Simulation summary

r2SCAN gives K2B2S5 (Pbcn, #60) (temperature: 300) a lattice thermal conductivity along [001] at 300 K obtained by solving the BTE with r2SCAN force constants of 0.46 W m⁻¹ K⁻¹.
r2SCAN predicts that VO2F (vanadium dioxyfluoride) (Cc, #9) has a maximum electromechanical coupling coefficient k_t² of 46.3 %, a highest longitudinal piezoelectric charge constant of 43.3 pC/N, a highest longitudinal piezoelectric stress constant of 4.18 C/m2, a highest e31,f of a substrate-clamped film of 2.40 C/m2, a g_33,max of 288.3 mV m/N and a maximum piezoelectric energy-harvesting FOM (e31,f)²/(ε_0ε_r) of 22.9 GPa.
r2SCAN gives MnNiZn (Cmcm, #63) a maximum local moment m_max of 3.65 μB, a magnetisation μ_0M of 0.00 T, a magnitude of the spin polarization at the Fermi level of 0.00 % and a FM stabilisation energy against the most favourable competing order of -38 meV per magnetic atom.
HSE06+D3 gives In2GeTe (I-42d, #122) a calculated E_g of 0.7 eV.
r2SCAN predicts that zinc-blende MgSe (F-43m) (temperature: 300, grain: 20) has a lattice thermal conductivity along [001] at 300 K obtained by solving the BTE with r2SCAN force constants of 26.87 W m⁻¹ K⁻¹.
phonons alone in PBEsol, with the spins held in order, at 300 K gives NiAs-type chromium monotelluride (remark: relaxed again to a c axis 8% shorter than its try's) a ρ_ph(300 K) of 34.67 μΩ·cm and an electronic mean free path ℓ (300 K, phonon scattering only) of 4.3 nm. Measurements on CrTe (P63/mmc) find a resistivity of 500 μΩ cm (B8_1 (NiAs type), 298 K).
r2SCAN predicts that Fe2ZnGa5 (P42/m, #84) has a shear elastic modulus of 64 GPa and an elastic modulus of 156 GPa.
r²SCAN0 predicts that Rb3Ba2W2O8(AsO4) (P1) has a calculated minimum direct band gap of 6.37 eV and a volumetric mass density of 4.71 g/cm3.
r2SCAN predicts that TaPdPt2 (Pmmn) has a volumetric mass density of 18.23 g/cm3, a ΔE vs. competing phases of -34 meV/atom, a cohesive energy of the solid of 6.58 eV atom⁻¹ and a Fermi-level density of states of 0.41 per eV per atom.
r²SCAN+rVV10 predicts that YIn11N12 (Cm, #8) has a volumetric mass density of 6.72 g/cm3, a ΔE vs. competing phases of 28 meV/atom and a cohesive energy of the solid of 4.07 eV atom⁻¹.
HSE06 predicts that CuZn2Au3Si2Te8 (P-4) has a formation energy per atom of -0.2 eV atom⁻¹.
HSE06 predicts that AsTe2 (P21/c, #14) has a calculated E_g of 0.0 eV.
r2SCAN gives a (411) slab of Pb3GeO4 (I-43m, #217) (remark: perhaps lowered by a distortion) a surface energy σ of 0.0 J m-2.
r2SCAN predicts that a (210) slab of CdZnSb3As (P41, #76) has a surface energy σ of 0.5 J m-2.
r2SCAN predicts that CsRbHf6O13 (Cm) has a net magnetic moment μ of 0.0 μ_B/atom.
r2SCAN predicts that Li4IrN2 (P63/mmc, #194) has a volumetric mass density of 5.30 g/cm3, a cohesive energy of the solid of 3.62 eV atom⁻¹ and a Fermi-level density of states of 0.284 per eV per atom.